LiBiTeO6 in Imma, +1.5% biaxial strain in the (001) plane, other dimensions held
functional: PET-OMat-S+D3(BJ) (machine-learned potential)
strain-induced change in total energy: 4.559 meV per atom
direction-averaged in-plane stress σ_ip (positive for tension): 3.002 GPa